Calculated properties

DFT-r2SCAN predicts that an O vacancy near the interface of amorphous Al2O3 on amorphous InGa3Zn2O8 (1.2 Å into the amorphous Al2O3 from interface 1) (remark: one site in one model; one charge is only metastable; includes a wider rearrangement of the stack; the same calculation in HSE06 missed its lab check) has a trap energy ET − EV for the +1/0 transition, with respect to the a-InGa3Zn2O8 valence band of 1.81 eV.